At the PET-MAD-S 1.6 (machine-learned potential) level, trigonal Al1 B1 Ga1 N3 (space group P3m1) shows a formation energy of -0.90 eV/atom.
At the GFN1-xTB (tight binding) level, In7P6As (space group Cm) shows a lowest optical phonon at the zone centre (negative if imaginary) of 35.02 cm⁻¹.
At the LDA level, K2TaNbO6 (space group P4/mmm) (+4.5% uniaxial strain along [100]) (remark: without LO-TO splitting) shows a highest zone-center phonon frequency of 866 cm-1.
At the GGA-PBE level, wurtzite BAs (space group P6$_{3}$mc) shows a calculated band gap of 1.13 eV. In the lab, BAs (cubic, F-43m) shows a band gap of 1.81 eV.